Task: estimate the r²SCAN+rVV10 result for Hf0.5Zr0.5O2 with the monoclinic P21/c crystal structure (Hf16Zr16O64 SQS supercell, one configuration, matched to the polar phase's (011) plane at +1% biaxial strain, own lowest-energy orientation).
Answer: effective coordination number of Hf 6.4, mean bond length of Hf 2.118 Å, effective coordination number of Zr 6.4, mean bond length of Zr 2.129 Å, effective coordination number of O 3.3 and mean bond length of O 2.124 Å